compound & space group & case & functional & remark & result \\
\hline
strontium yttrate (SrY2O4) & Fd-3m & Sr antisite on the Y site & r2SCAN with HSE06 band edges & further charges may be stable & transition level above valence band (0/-1) 0.91 eV; transition level below conduction band (0/-1) 4.37 eV \\
Sr2Si2Se5 & P21/c & As on Se's site, site 4e at 0.09 0.08 0.94 & HSE & - & transition level above valence band (+1/-1) 1.04 eV; transition level below conduction band (+1/-1) 1.81 eV \\
Ga4As3P & P-43m & neutral Ga vacancy, Ga-rich & r²SCAN & - & unrelaxed formation energy 4.20 eV; change of net moment 0.9 μB \\
chalcopyrite InAlAs2 & - & In vacancy, in the growth environment that most promotes this defect & r2SCAN+rVV10 with HSE06 band edges & further charges may be stable & formation energy with Fermi level at valence band top (charge +1) 2.56 eV; formation energy with Fermi level at valence band top (charge 0) 3.74 eV; formation energy with Fermi level at valence band top (charge -1) 4.00 eV; formation energy with Fermi level at valence band top (charge -2) 4.58 eV; formation energy with Fermi level at valence band top (charge -3) 5.74 eV \\